Computed values

| Compound | Method | Remark | Result | experiment |
|---|---|---|---|---|
| Cmcm TiSi2 (010)/P-3m1 BaMg2Bi2 (0001) | r²SCAN+rVV10 with HSE06 band edges | this method failed a lab check: a barrier's change between two metals on one substrate | electron barrier 0.390 eV | - |
| P63/mmc Zr2InN (0001)/P63/mmc ScAl3C3 (0001) | r²SCAN+rVV10 with HSE06 band edges | this method failed a lab check: a barrier's change between two metals on one substrate | electron barrier 0.614 eV; hole barrier 0.116 eV | - |
| Im-3m V (110)/I41/a CaMoO4 (001) | r²SCAN+rVV10 with HSE06 band edges | this method failed a lab check: a barrier's change between two metals on one substrate | electron barrier 0.356 eV; hole barrier 4.46 eV | - |
| Fm-3m Cu (110)/C2/c YNbO4 (010) | r²SCAN+rVV10 with HSE06 band edges | this method failed a lab check: a barrier's change between two metals on one substrate | electron barrier 0.438 eV; hole barrier 4.75 eV | - |
| monolayer WSSe (Se side down) on TiS2 | r²SCAN+rVV10 with HSE06 band edges | this method failed a lab check: a barrier's change between two contacts, against spectra | electron barrier 1.97 eV; hole barrier -0.0380 eV | - |
| Pa-3 PdAs2 (100)/I-4 ZnGa2Te4 (100) | r²SCAN+rVV10 with HSE06 band edges | this method failed a lab check: a barrier's change between two metals on one substrate | electron barrier 1.04 eV; hole barrier 0.504 eV | - |
| Fm-3m Co2FeGa (110)/I-42d ZnSiAs2 (110) | r²SCAN+rVV10 with HSE06 band edges | this method failed a lab check: a barrier's change between two metals on one substrate | electron barrier 0.685 eV; hole barrier 1.01 eV | - |
| a-Nd0.5Zn0.5O0.91N0.23/GaN interface | r²SCAN with hybrid band edges | a learned potential made the glass; this method failed a lab check: barrier for electrons; 4f levels left out | electron barrier 0.500 eV | - |
| P63/mmc Cr2AlC (0001)/P41212 TeO2 (110), coincidence cell 2 | r²SCAN+rVV10 with HSE06 band edges | this method failed a lab check: a barrier's change between two metals on one substrate | electron barrier 1.90 eV; hole barrier 2.22 eV | - |
| single-layer WSi2N4 in contact with Al (110) | r²SCAN+rVV10 with HSE06 band edges | this method failed a lab check: a barrier's change between two contacts, against spectra | electron barrier 0.833 eV; hole barrier 1.86 eV | - |
| P42/mnm MoO2 (100)/Pn-3m SiC2N4 (100), coincidence cell 4 | r²SCAN+rVV10 with HSE06 band edges | this method failed a lab check: a barrier's change between two metals on one substrate | electron barrier 3.53 eV; hole barrier 2.03 eV | - |
| Pm-3m ZrIr3 (110)/F-43m Li2AgSb (110) | r²SCAN+rVV10 with HSE06 band edges | this method failed a lab check: a barrier's change between two metals on one substrate | electron barrier 0.892 eV; hole barrier -0.227 eV | - |
| P4/mmm FeNi (001)/P-4m2 AlInP2 (001) [zincblende (100)] | r²SCAN+rVV10 with HSE06 band edges | this method failed a lab check: a barrier's change between two metals on one substrate | electron barrier 1.05 eV; hole barrier 1.14 eV | - |
| P4/mbm V3B2 (100)/I-42d MgSiAs2 (101) | r²SCAN+rVV10 with HSE06 band edges | this method failed a lab check: a barrier's change between two metals on one substrate | electron barrier 0.800 eV; hole barrier 0.957 eV | - |
| single-layer SnS2 in contact with Cu (111) | r²SCAN+rVV10 with HSE06 band edges | the sheet didn't stay whole; this method failed a lab check: a barrier's change between two contacts, against spectra | electron barrier 0.212 eV; hole barrier 2.25 eV | - |
| Ni (111)/ZrO2 (−111) (baddeleyite structure) interface | r²SCAN+rVV10 with HSE06 band edges | - | electron barrier 1.68 eV | Ni on ZrO2: Schottky barrier for electrons = 3.2 eV (ALD film on (100) Si, internal photoemission) |
| P-31c Ti3O (0001)/Fm-3m LaN (100) | r²SCAN+rVV10 with HSE06 band edges | this method failed a lab check: a barrier's change between two metals on one substrate | electron barrier -0.633 eV; hole barrier 1.27 eV | - |
| Im-3m K(110) on Cmce KO(110) | r²SCAN+rVV10 with HSE06 band edges | this method failed a lab check: a barrier's change between two metals on one substrate | electron barrier 1.29 eV; hole barrier 2.95 eV | - |
| Fm-3m Ag (111)/P21/m PbTi3O7 (001) | r²SCAN+rVV10 with HSE06 band edges | this method failed a lab check: a barrier's change between two metals on one substrate | electron barrier 0.794 eV; hole barrier 2.49 eV | - |
| Fd-3m PrPt2 (111)/P4mm PbTiO3 (100) | r²SCAN+rVV10 with HSE06 band edges | this method failed a lab check: a barrier's change between two metals on one substrate; 4f levels left out | electron barrier 0.245 eV; hole barrier 2.61 eV | - |
| P4/mmm MnPt(110) on Ibam Na3AgO2(001) | r²SCAN+rVV10 with HSE06 band edges | this method failed a lab check: a barrier's change between two metals on one substrate | electron barrier 1.07 eV; hole barrier 1.23 eV | - |
| single-layer HfS2 in contact with Al (110) | r²SCAN+rVV10 with HSE06 band edges | this method failed a lab check: a barrier's change between two contacts, against spectra | electron barrier 0.272 eV; hole barrier 1.78 eV | - |
| P63/mmc Be(0001) on Pnma SrZrO3(010) | r²SCAN+rVV10 with HSE06 band edges | this method failed a lab check: a barrier's change between two metals on one substrate | electron barrier 1.81 eV; hole barrier 3.49 eV | - |
| P4/mmm TiAl(001) on F-43m GaN(100) | r²SCAN+rVV10 with HSE06 band edges | this method failed a lab check: a barrier's change between two metals on one substrate | electron barrier 1.01 eV; hole barrier 1.99 eV | - |